Calculated properties

Q: What does ωB97M-V//r2SCAN+rVV10 give for the reaction O-Si(OEt)3* + H2O + H2O → O-Si(OH)(OEt)2* + EtOH + H2O (co-reactant's ligand exchange; following O-H* + Si(OEt)4 → O-Si(OEt)3* + EtOH; the grafted Si is bonded to one O of the surface) on low-cristobalite SiO₂(101) with 4.9 single silanol groups per square nanometre (lateral cell area of 1.63 nm²) (remark: r2SCAN+rVV10 missed its lab check on barriers; a lower path may exist)?
A: The Ea from the adsorbed state is 1.61 eV, the TS energy vs. separated reactants is 0.48 eV, the backward barrier from the adsorbed products is 0.89 eV and the ΔE‡_overall, largest rise from any state to a subsequent one, desorption step included is 1.61 eV.